DFT results

We ran SOGGA on the barium calcium rhodium oxide BaCaRh₂O₈ (C2) and found that its theoretical energy gap is 0.00 eV.